DFT-HSE06 gives a neutral Al-on-La antisite (site 2 of 2) in La2ScAlO6 (R3) (30-atom cell) a calculated widest gap near the Fermi level of 5.421 eV and a calculated gap between filled and empty levels of 5.421 eV.
OFR2 predicts that FeAl2B2 (P4/mbm) has a density of states within about 0.4 eV of the Fermi level of 0.344 states/eV per atom, a spin polarisation near the Fermi level of 7.34 % and a largest spin moment on one atom of 0.301 μB.
vdW-DF3-opt1 predicts that CaPdGa2Ge (100) (I4mm) (8.2 Å thick film) has a work function of 4.06 eV.
HSE03 gives Se substituting for Ni in NiAl2O4 (I41/amd) (1 in 4) a net spin moment of the cell of 6 μB and a largest spin moment on one atom of 1.739 μB.
EAM (force field) gives Ti2Fe (I4/mmm) (remark: doubtful: it relaxed to a cell whose proportions differ from the given one's by over 8%) a volume of 15.1 Å³ per atom.
GW (G0W0@r²SCAN) predicts that a neutral O vacancy (3-fold site) in Zr3PbO8 (I-42m) (24-atom cell) has a calculated widest gap near the Fermi level of 2.620 eV and a calculated gap between filled and empty levels of 2.620 eV.
DFT-PBEsol gives Ti3CrRu4 (P4/mmm) a volume of 13.8 Å³ per atom.
DFT-r2SCAN gives Zr2Ge (I4/mcm) a volume of 20.0 Å³ per atom.
DFT-HSE06 predicts that Zr2TiN2 (100) (C2/m) (9.2 Å thick film) has a density of states within about 0.2 eV of the Fermi level of 0.551 states/eV per atom.
DFT-HSE06 gives Pt3Ga (101) (I4/mcm) (4.5 Å thick film) (remark: doubtful) a density of states within about 0.2 eV of the Fermi level of 0.637 states/eV per atom.
DFT-HSE06 predicts that La5RuTe4 (001) (I4/m) (9.6 Å thick film) (remark: doubtful: it includes the strain energy of another functional's geometry) has a surface energy of 0.42 J/m².
r²SCAN+D3(BJ)-ATM gives the point defect P_In[0] (site 2 of 2) in In3AlP2As2 (C2) (32-atom host supercell, chemical potentials taken from the elemental phases) a formation energy of 2.70 eV.
DFT-PBEsol gives FeCu8 (110) (I4/mmm) (10.7 Å thick film) (remark: not the ground state) a net magnetic moment of 0.31 μB per atom.
DFT-PBEsol predicts that a (001) film of La3Pt2Cu4 (about 8 Å thick ({10-11} on the underlying hexagonal axes), with Au for the outermost Cu) has a density of states within about 0.2 eV of the Fermi level of 0.546 states/eV per atom.
Experimentally, undoped Li2MnSnSe4 (orthorhombic) has a band gap of 2.03 eV. DFT-PBEsol gives a neutral Se interstitial in Li2MnSnSe4 (I-4) (32-atom cell) (remark: doubtful) a calculated widest gap near the Fermi level of 0.415 eV.
rMS-RPBEl predicts that CaCu4Zn4 (I4/m) has a density of states within about 0.2 eV of the Fermi level of 0.356 states/eV per atom.
SOGGA predicts that SnWMoS6 (Cm) (remark: doubtful) has a mean electron effective mass of 1.00 electron masses.
HSE03 gives HfNbNi2Si4 (P4mm) (remark: doubtful) a net magnetic moment of 0.19 μB per atom.
DD-r²SCANH predicts that wurtz-stannite MgCu2SiSe4 has a calculated widest gap near the Fermi level of 2.356 eV and a calculated gap between filled and empty levels of 2.356 eV.
vdW-DF2 predicts that a sheet of ZrSe5 (Cmcm) (1 layer) (remark: doubtful) has a work function of 5.60 eV.
WC predicts that a neutral Cl-on-N antisite in Li6NCl3 (P-3m1) (40-atom cell, from the pure elements) has a formation energy of 2.03 eV.
DFT-r2SCAN predicts that K2TlFeO4 (I-4) (remark: not the ground state) has a lattice constant a of 5.971 Å, a lattice constant c of 7.734 Å, a density of 4.847 g/cm³, a mean distance to the nearest neighbour of 2.121 Å and a mean distance from K to its 4 nearest neighbours of 2.706 Å.
MACE-MPA-0 (machine-learned potential) predicts that Zr2V2CuAg3Ga8 (Fmm2) has a transverse speed of sound in a polycrystal of 2.333 km/s and an elastic Debye temperature of 302.9 K.
DFT-HSE06 gives the point defect V_Cl[0] in cubic TlMnCl3 (30 atoms per supercell) (remark: doubtful) a calculated widest gap near the Fermi level of 3.569 eV, a calculated gap between filled and empty levels of 0.000 eV, a net spin moment of the cell of 0.500 μB and a largest spin moment on one atom of 4.559 μB.